Simulation summary

compound; case; functional; remark; E(adsorbed products) − E(separated reactants) [eV]
bare (010) surface plane of NiSi (Pnma indexing, shortest cell edge along b); "reaction Hf(NMe2)4 → C8H23HfN4* + H* (by C-H scission; Hf(NMe2)4 = tetrakis(dimethylamido)hafnium) at a full inhibitor layer of butanethiol (bound by BuSH → C4H9S* + H*; 4.4 per nm²), less one molecule per cell,, supercell area of 1.13 nm²"; r2SCAN+rVV10; "not checked against measurements; a product has no bond to the surface, and might desorb; the inhibitors move aside, over an unknown barrier; the reference layer relaxed to a lower form; the slab has a lower form"; 0.78